| Crystal | Symmetry | Case | Theory | Remark | Result |
|---|---|---|---|---|---|
| 3C-carborundum | - | Ga_Si, charge -1, defect conc. 1E20 cm-3, w/o free-carrier scattering | PBEsol (partly with r2SCAN force constants) + T-matrix and Boltzmann transport | the same calculation in r2SCAN missed its lab check on dopants that give free carriers; may not be converged in the phonon mesh | lattice thermal conductivity at 300 K with defect scattering from the mass difference only 257 W/mK |
| bare TiN(100) | - | bis(cyclopentadienyl)ruthenium adsorbed on a full inhibitor layer of butanethiol (bound by BuSH → C4H9S* + ½ H2; 5.6 per nm²), less one molecule per cell,, 1.78 nm² cell | r2SCAN+rVV10 | the reference layer relaxed to a lower form | closest H···C contact, H of the molecule to C of an inhibitor 2.72 Å; elevation of the precursor's Ru above the highest non-hydrogen atom of the undisturbed layer 2.8 Å; q_Bader of the adsorbed molecule 0.02 e |
| Ge | Fd-3m | interstitial Cl at the 90° Shockley partial, Burgers vector 1/6⟨112⟩, line along ⟨110⟩, glide plane (111), core structure: glide set, with the double-period reconstruction, one defect per 16.1 Å of line | r²SCAN | - | dNN(Cl) at the dislocation core, q = -1 2.78 Å; Loewdin partial charge of the chlorine atom at the dislocation core, for overall defect charge -1 -0.32 e; distance of the lowest-energy site from the dislocation core centre, charge state -1 1.9 Å; excess Voronoi volume, in the undecorated dislocation core, of the lowest-energy site for defect charge -1 3.8 % |
| hexagonal cadmium monosulfide | - | Co_Cd, growth conditions chosen to minimise the dopant's formation energy, chemical potentials of 0 eV (Co) and -0.55 eV (Cd) referenced to the elements | r2SCAN+rVV10 with HSE06 band edges | not checked against measurements | formation energy (charge +1, Fermi level at VBM) 0.04 eV; formation energy (charge 0, Fermi level at VBM) 0.26 eV; formation energy (charge -1, Fermi level at VBM) 2.84 eV; midgap formation energy 0.26 eV |
| otherwise H-covered Si(001)-2×1 with unrebonded SB steps | - | reaction SiH2Cl2(g) → SiH2Cl* + Cl* (dissociative adsorption) at two neighbouring atoms of a step's edge (bare Si and bare Si), 4.73 nm² cell | r2SCAN+rVV10 | - | formed Si-Si bond length in the final state (FS) 2.34 Å; new Cl-Si bond length in the product 2.09 Å |
| monoclinic HfO2 | P21/c | Sr on Hf's site, net spin 1 μB at charge +1 and 0 μB at charge 0, in a metastable form at charge 0 | DD-r2SCAN | - | donor level (+/0) above Ev 1.12 eV; donor level (+/0) below Ec 5.46 eV |
| Ag | Fm-3m | twin lamella three spacings thick on (111), both faces together | r²SCAN | rough | normal displacement across the fault (positive for expansion) 0.02 Å |
| gas-phase dissociation W(OMe)3⁺ → W(OMe)2 + OCH3⁺ (rearranged) | - | - | ωB97M-V//ωB97X-D3(BJ) | not checked against measurements; a ground state's spin is unsure | dissociation energy at 0 K 5.24 eV |
| gas-phase reaction CH4 → CH3 + H | - | - | a collision-limit estimate on ωB97M-V//PBE0-D3(BJ) with Lindemann falloff | not checked against measurements | log10(k_max / s⁻¹) at 300 °C in 100 Pa N2, with k_max an upper bound on the rate constant -26.8 |
| amorphous indium zinc oxide with an atomic In:Zn ratio of 1:2 | - | Zn atom (neighbours O at 2.00, 2.02, 2.03 and 2.07 Å; H at 1.69 Å; nearest metal In at 3.03 Å; 1.69 Å from the defect) at interstitial H (charge 0; as H on metal; nearest metals Zn at 1.7 Å, Zn at 1.8 Å, Zn at 2.9 Å, In at 3.1 Å and Zn at 3.2 Å) | HSE06 on r2SCAN geometries | a learned potential made the glass; this form is never the stable one in HSE06 | s contribution to the local spin moment in the PAW sphere -0.013 electrons; α minus β p-electron population in the atom's PAW sphere 0.011 electrons; local d spin magnetization in the PAW sphere 0.078 electrons |
| reaction Al(C2H5)* → Al* + C2H5* on Al-terminated RuAl(100) | - | - | harmonic transition-state theory on optB88-vdW//rev-vdW-DF2 | the same calculation in rev-vdW-DF2 missed its lab check on barriers | log10 k_fwd (s⁻¹) at 200 °C 11.7; log10 k_fwd (s⁻¹) at 300 °C 11.8; log10 k_fwd (s⁻¹) at 400 °C 11.9; log10(k_rev/s⁻¹) at 300 °C, per site at unit coverages 9.2 |
| cubic zinc-blende AlN with 8.33% of the cations substituted by Sc | - | 0 GPa, Al44Sc4N48 quasirandom supercell, single configuration | LDA | - | cell parameter a 4.381 Å |
| surface reaction RhF3_ads → RhF2_ads + F_ads on RhAl(110), Al/Rh termination | - | - | r2SCAN+rVV10//rev-vdW-DF2 | the same calculation in rev-vdW-DF2 missed its lab check | ETS − EIS, with the adsorbed reactant as initial state 0.30 eV |
| rutile germanium(IV) oxide | P42/mnm | Ru_i | HSE06 | a lower state may be missing; this method missed its lab check on levels | emission FWHM at 300 K for electron capture in charge state +3 0.66 eV |
| tetragonal (P42/nmc) HfO2 with Y on 12.5% of the cation sites and compensating vacancies on 3.12% of the O sites, with the dopants clustered on neighbouring sites | - | Hf28Y4O62 supercell, zero stress | r2SCAN+rVV10 | - | Q_Bader(Y), mean 2.24 e; Q_Bader(Hf), mean 2.73 e; Q_Bader(O), mean -1.38 e |
| wurtzite aluminium nitride | P63mc | Mn_Al, orientation-averaged, defect charge -1, spin moment 5 μB, concentration 1·10²⁰ cm⁻³, neglecting scattering by free electrons and holes | PBEsol (partly with r2SCAN force constants) + T-matrix and Boltzmann transport | the same calculation in r2SCAN missed its lab check on dopants that give free carriers; the defect's scattering is probably a little low; leaves out scattering by the defect's spin or reorientation | kL (T = 200 K) 235 W/mK; kL (T = 400 K) 118 W/mK; kL (T = 600 K) 81.8 W/mK |
| single-layer MoS2 after substitution of 11.5 S/nm² by Cl | - | removal of one surface atom as MoCl5(g), 1.40 nm² surface cell | rev-vdW-DF2//r2SCAN+rVV10 | not checked against measurements; an upper bound | lowest-energy removal cost among the sites examined, any ligands taken off the surface 9.10 eV |
| dissociation of adsorbed CH3CH2CH2CH3 into adsorbed CH3CH2CH2CH2 and H on Ni/Si-terminated NiSi(010) (b < a < c setting) | - | - | RPBE//rev-vdW-DF2 | - | TS energy vs. gas-phase reactant 1.77 eV |
| brookite-type TiO2 in which zirconium replaces 2 of the titanium atoms in 8 formula units | - | single quasi-random supercell, zero stress | HSE06 on r2SCAN+rVV10 geometries | the same calculation in r2SCAN+rVV10 missed its lab check; these methods wrongly put other TiO2 phases below rutile; the brookite cell's phonons weren't tested | ΔE vs. rutile -53.8 meV per formula unit |
| Mg/La co-doped SrTiO3 perovskite (1 Mg replacing Ti and 2 La replacing Sr per 8 f.u.) | - | stress-free P1 structure, lowest-energy arrangement identified | PBEsol | not checked against measurements | min. optical phonon freq. at Γ (40 atoms/cell, no NAC) 43 cm-1; highest Γ-point optical phonon frequency (40-atom cell, without LO-TO splitting) 798 cm-1 |
| initially bare (100)-oriented MgO after a surface uptake of 2.8 × 10¹⁴ HF/cm² | - | 1.41 nm² surface cell | r2SCAN+rVV10 | a rebuilt layer, which a real surface needn't reach | highest occupied state of the slab's upper half relative to the vacuum level -6.13 eV; local LUMO energy in the slab's upper half (vacuum level as zero) -1.38 eV |
| halfway point of 1/6[11-2] slip on the (111) plane in random fcc Ir0.5Pt0.5 | - | no segregation | r²SCAN | rough | excess volume of the fault per unit area 0.09 Å |
| gas-phase reaction BH2(OEt) → BH + EtOH | - | - | r2SCAN-D4//PBE0-D3(BJ) | not checked against measurements; the program warned about an electronic state | ΔrH(298 K) 521.6 kJ mol⁻¹ |
| [Ni(NO2)(H2O)4]+ in water | - | distorted octahedral, triplet, ligand bound by 2 O; ligand, in any protonation state: nitrite | B3LYP-D4/C-PCM with no outer waters | - | highest normal-mode frequency (harmonic) 3822 cm-1 |
| the gas-phase dissociative ionization e⁻ + GaCl2(NSi2H6) → GaCl2⁺ + NSi2H6 + 2 e⁻ | - | - | CCSD(T)//ωB97X-D3(BJ) | not checked against measurements | Eth (thermochemical, 0 K) 12.23 eV |
| amorphous 1:1:2 indium-gallium-zinc oxide | - | O atom (bonded to 1 Ga and 2 Zn; 3.05 Å from the defect) at an O vacancy (charge 0; the missing O was bonded to 1 In, 1 Ga and 1 Zn; nearest metals Ga at 1.4 Å, In at 1.8 Å, Zn at 2.4 Å, Zn at 3.2 Å and Zn at 3.3 Å) | r²SCAN | not checked against measurements; a learned potential made the glass; with the core hole its sign may differ | initial-state O 1s core-level binding energy shift relative to the O average in the defect-free film -0.20 eV; initial-state O 1s core-level binding energy shift relative to the same atom in the defect-free structure 0.08 eV |
| α-cristobalite SiO2(101) with 4.9 single silanols per nm² | - | C atom (in C2H5Cl2HfO2; bonded to 2 H, O and C; one of 2 alike) of the adsorbed product of the step O-HfCl3* + glycol → O-HfCl2(OCH2CH2OH)* + HCl (earlier: HfCl4 binds at O-H and loses Cl as HCl), coverage 0.61 per nm² | PBEsol ΔSCF on r2SCAN+rVV10 geometries | its lab check passed, but had no case like this; the product may have lower forms | C 1s XPS binding energy referred to the vacuum level of the surface before adsorption and calibrated to a single measured peak 292.50 eV |
| (0001) face of β-Si3N4 (6.0 NH2 + 6.0 NH per nm²) after adsorption of 2.7 HF per nm² | - | 1.50 nm² surface cell | rev-vdW-DF2//r2SCAN+rVV10 | - | vacuum level offset between the modified and unmodified surfaces (modified minus unmodified), referenced to the bulk-like region of the slab 0.49 eV |
| the reaction CH3N(CH3)CHC(CH3)O* → CH3N(CH)CH3* + CH3CO* on Ni-terminated δ-Ni2Si(100) (axes b < a < c) | - | - | rev-vdW-DF2 | this method missed its lab check | ETS − EIS, with the adsorbed reactant as initial state 1.29 eV |
| wurtzite-phase Al0.67Sc0.33N(0001) layer between two platinum (111) contacts held at the same potential | - | 8 cation planes thick, ordered alloy with zigzag chains of the rarer cation, fcc Pt strained to fit the film, abrupt single-domain model, with Mg in place of all the outermost cations at its top interface, polarized away from the top interface | r2SCAN+rVV10 | the same calculation in HSE06 missed its lab check | n-type SBH (polarization away from the interface) 2.17 eV; electron barrier height for polarization directed toward the interface 2.11 eV; hole injection barrier at the electrode from which the polarization points away 1.10 eV; Φp (P pointing toward the interface) 1.15 eV |
| hydroxylated monoclinic ZrO2(-111), with 4.5 bridging OH per nm² | - | reaction O-H* + (O)2Zr(NMe2)2* → (O)3Zr(NMe2)* + HNMe2 (later ligand exchange; following O-H* + Zr(NMe2)4 → O-Zr(NMe2)3* + HNMe2 and then O-H* + O-Zr(NMe2)3* → (O)2Zr(NMe2)2* + HNMe2; the grafted Zr is bonded to four O of the surface), 1.33 nm² cell | transition-state theory on RPBE//r2SCAN+rVV10 | r2SCAN+rVV10 missed its lab check on barriers; may be largely strain; the products lie above the transition state | lg(k/s⁻¹), intermediate → TS, at 100 °C 3.3; lg(k/s⁻¹), intermediate → TS, at 200 °C 5.2; lg(k/s⁻¹), intermediate → TS, at 300 °C 6.5; lg(k/s⁻¹), intermediate → TS, at 400 °C 7.4 |
| amorphous In2O3 (a-In2O3) | - | O atom (bonded to 4 In; 3.81 Å from the defect) at an O vacancy (charge +2; the missing O was bonded to 3 In; nearest metals In at 2.1 Å, In at 2.1 Å, In at 2.3 Å, In at 3.5 Å and In at 3.6 Å) | r²SCAN | such values missed their lab check; a learned potential made the glass; includes a lasting rearrangement of the glass | C_Q (e²qQ/h) of ¹⁷O 2.14 MHz; electric-field-gradient (EFG) asymmetry η 0.72 |